Simulation summary

Q: What does HSE06 (partly with r2SCAN force constants) + T-matrix and Boltzmann transport give for a sodium atom occupying a carbon lattice site (Na_C) in 4H-SiC (4H polytype, hexagonal (h) C site, charge +2, 1 unpaired electron, Na relaxed off the site, like an interstitial beside a vacancy, no free-carrier scattering, 1e20 defects/cm³) (remark: the same calculation in r2SCAN missed its lab check on dopants that give free carriers; the defect's scattering is probably a little low; leaves out scattering by the defect's spin or reorientation; from a small supercell, whose images affect the defect strongly; rough, as a distortion around the defect is nearly unstable)?
A: The mean phonon-defect scattering rate from the force-constant change alone (2 THz) is 3.2 ns⁻¹, the mean phonon-defect scattering rate from the force-constant change alone (3 THz) is 350 ns⁻¹, the mean phonon-defect scattering rate from the force-constant change alone (4 THz) is 49 ns⁻¹, the mean phonon-defect scattering rate from the force-constant change alone (6 THz) is 130 ns⁻¹, the mean phonon-defect scattering rate from the force-constant change alone (8 THz) is 130 ns⁻¹ and the mean phonon-defect scattering rate from the force-constant change alone (12 THz) is 140 ns⁻¹.

Q: What does PBEsol (partly with r2SCAN force constants) + T-matrix and Boltzmann transport give for an aluminum atom occupying a zinc lattice site (Al_Zn) in GaInZnO4 (R3m) (ordered model, charge +1, no free-carrier scattering, 1e20 defects/cm³) (remark: the same calculation in r2SCAN missed its lab check on dopants that give free carriers; the defect's scattering is probably a little low; the real, disordered material conducts heat much less well)?
A: The mean phonon-defect scattering rate from the force-constant change alone (0.5 THz) is 0.0094 ns⁻¹, the mean phonon-defect scattering rate from the force-constant change alone (1 THz) is 0.17 ns⁻¹ and the mean phonon-defect scattering rate from the force-constant change alone (1.5 THz) is 1.3 ns⁻¹.

Q: What does r2SCAN + T-matrix and Boltzmann transport give for a nickel atom occupying an aluminum lattice site (Ni_Al) in cubic AlAs (neutral, 3 unpaired electrons, 1e20 defects/cm³) (remark: this method missed its lab check; leaves out scattering by the defect's spin or reorientation)?
A: The mean phonon-defect scattering rate from the force-constant change alone (0.5 THz) is 0.0065 ns⁻¹, the mean phonon-defect scattering rate from the force-constant change alone (1 THz) is 0.10 ns⁻¹, the mean phonon-defect scattering rate from the force-constant change alone (1.5 THz) is 0.50 ns⁻¹, the mean phonon-defect scattering rate from the force-constant change alone (2 THz) is 1.4 ns⁻¹, the mean phonon-defect scattering rate from the force-constant change alone (3 THz) is 11 ns⁻¹ and the mean phonon-defect scattering rate from the force-constant change alone (4 THz) is 28 ns⁻¹.

Task: estimate the HSE06 (partly with r2SCAN force constants) + T-matrix and Boltzmann transport result for an iridium atom occupying a gallium lattice site (Ir_Ga) in zinc-blende GaAs (charge +1, 1 unpaired electron, no free-carrier scattering, 1e20 defects/cm³) (remark: the same calculation in r2SCAN missed its lab check on dopants that give free carriers; the defect's scattering is probably a little low; leaves out scattering by the defect's spin or reorientation; rough, as its electronic state depends on the k-points).
Answer: mean phonon-defect scattering rate from the force-constant change alone (0.5 THz) 1.9 ns⁻¹, mean phonon-defect scattering rate from the force-constant change alone (1 THz) 330 ns⁻¹, mean phonon-defect scattering rate from the force-constant change alone (1.5 THz) 86 ns⁻¹, mean phonon-defect scattering rate from the force-constant change alone (2 THz) 45 ns⁻¹, mean phonon-defect scattering rate from the force-constant change alone (3 THz) 54 ns⁻¹ and mean phonon-defect scattering rate from the force-constant change alone (4 THz) 8.7 ns⁻¹

Q: What does HSE06 (partly with r2SCAN force constants) + T-matrix and Boltzmann transport give for Bi on As's site in zinc-blende InAs (F-43m) (neutral, 1e20 defects/cm³) (remark: the same calculation in r2SCAN missed its lab check)?
A: The mean phonon-defect scattering rate from the force-constant change alone (0.5 THz) is 0.014 ns⁻¹, the mean phonon-defect scattering rate from the force-constant change alone (1 THz) is 0.51 ns⁻¹, the mean phonon-defect scattering rate from the force-constant change alone (1.5 THz) is 33 ns⁻¹ and the mean phonon-defect scattering rate from the force-constant change alone (2 THz) is 21 ns⁻¹.

Task: estimate the r2SCAN + T-matrix and Boltzmann transport result for an arsenic atom occupying a zinc lattice site (As_Zn) in zinc-blende ZnSe (F-43m) (charge +1, no free-carrier scattering, 1e20 defects/cm³) (remark: this method missed its lab check on dopants that give free carriers; the defect's scattering is probably a little low).
Answer: mean phonon-defect scattering rate from the force-constant change alone (0.5 THz) 0.44 ns⁻¹, mean phonon-defect scattering rate from the force-constant change alone (1 THz) 16 ns⁻¹, mean phonon-defect scattering rate from the force-constant change alone (1.5 THz) 120 ns⁻¹, mean phonon-defect scattering rate from the force-constant change alone (2 THz) 51 ns⁻¹ and mean phonon-defect scattering rate from the force-constant change alone (3 THz) 24 ns⁻¹

Task: estimate the HSE06 (partly with r2SCAN force constants) + T-matrix and Boltzmann transport result for interstitial arsenic (As_i) in periclase (MgO) (charge -1, no free-carrier scattering, 1e20 defects/cm³) (remark: the same calculation in r2SCAN missed its lab check on dopants that give free carriers; the defect's scattering is probably a little low).
Answer: mean phonon-defect scattering rate from the force-constant change alone (2 THz) 33 ns⁻¹, mean phonon-defect scattering rate from the force-constant change alone (3 THz) 420 ns⁻¹, mean phonon-defect scattering rate from the force-constant change alone (4 THz) 570 ns⁻¹, mean phonon-defect scattering rate from the force-constant change alone (6 THz) 350 ns⁻¹, mean phonon-defect scattering rate from the force-constant change alone (8 THz) 250 ns⁻¹ and mean phonon-defect scattering rate from the force-constant change alone (12 THz) 350 ns⁻¹

Q: What does HSE06 (partly with r2SCAN force constants) + T-matrix and Boltzmann transport give for Bi on C's site in C (Fd-3m) (neutral, 1 unpaired electron, 1e20 defects/cm³) (remark: the same calculation in r2SCAN missed its lab check; leaves out scattering by the defect's spin or reorientation; from a small supercell, whose images affect the defect strongly)?
A: The mean phonon-defect scattering rate from the force-constant change alone (4 THz) is 1.9 ns⁻¹, the mean phonon-defect scattering rate from the force-constant change alone (6 THz) is 15 ns⁻¹, the mean phonon-defect scattering rate from the force-constant change alone (8 THz) is 160 ns⁻¹, the mean phonon-defect scattering rate from the force-constant change alone (12 THz) is 250 ns⁻¹, the mean phonon-defect scattering rate from the force-constant change alone (16 THz) is 140 ns⁻¹ and the mean phonon-defect scattering rate from the force-constant change alone (24 THz) is 120 ns⁻¹.

Task: estimate the HSE06 (partly with r2SCAN force constants) + T-matrix and Boltzmann transport result for an indium atom occupying a zirconium lattice site (In_Zr) in monoclinic ZrO2 (P21/c) (charge -1, no free-carrier scattering, 1e20 defects/cm³) (remark: the same calculation in r2SCAN missed its lab check on dopants that give free carriers; the defect's scattering is probably a little low; the host's anharmonic force constants fit less well than usual).
Answer: mean phonon-defect scattering rate from the force-constant change alone (3 THz) 17 ns⁻¹, mean phonon-defect scattering rate from the force-constant change alone (4 THz) 30 ns⁻¹ and mean phonon-defect scattering rate from the force-constant change alone (6 THz) 27 ns⁻¹

Task: estimate the r2SCAN + T-matrix and Boltzmann transport result for a carbon atom occupying an aluminum lattice site (C_Al) in α-Al2O3 (R-3c) (charge -1, no free-carrier scattering, 1e20 defects/cm³) (remark: this method missed its lab check on dopants that give free carriers; the defect's scattering is probably a little low).
Answer: mean phonon-defect scattering rate from the force-constant change alone (2 THz) 0.87 ns⁻¹, mean phonon-defect scattering rate from the force-constant change alone (3 THz) 5.0 ns⁻¹, mean phonon-defect scattering rate from the force-constant change alone (4 THz) 23 ns⁻¹, mean phonon-defect scattering rate from the force-constant change alone (6 THz) 230 ns⁻¹, mean phonon-defect scattering rate from the force-constant change alone (8 THz) 170 ns⁻¹ and mean phonon-defect scattering rate from the force-constant change alone (12 THz) 190 ns⁻¹

Task: estimate the PBEsol (partly with r2SCAN force constants) + T-matrix and Boltzmann transport result for Ni on Ga's site in β-Ga2O3 (C2/m) (octahedral Ga site, charge +1, no free-carrier scattering, 1e20 defects/cm³) (remark: the same calculation in r2SCAN missed its lab check on dopants that give free carriers; the defect's scattering is probably a little low; the change in the bonds probably reaches beyond the atoms calculated; the longest shear waves are probably too slow).
Answer: mean phonon-defect scattering rate from the force-constant change alone (1 THz) 0.18 ns⁻¹

Task: estimate the r2SCAN + T-matrix and Boltzmann transport result for a lanthanum atom occupying an aluminum lattice site (La_Al) in zinc-blende AlP (neutral, 1e20 defects/cm³) (remark: this method missed its lab check).
Answer: mean phonon-defect scattering rate from the force-constant change alone (1 THz) 1.9 ns⁻¹, mean phonon-defect scattering rate from the force-constant change alone (1.5 THz) 26 ns⁻¹, mean phonon-defect scattering rate from the force-constant change alone (2 THz) 610 ns⁻¹, mean phonon-defect scattering rate from the force-constant change alone (3 THz) 90 ns⁻¹, mean phonon-defect scattering rate from the force-constant change alone (4 THz) 100 ns⁻¹ and mean phonon-defect scattering rate from the force-constant change alone (6 THz) 65 ns⁻¹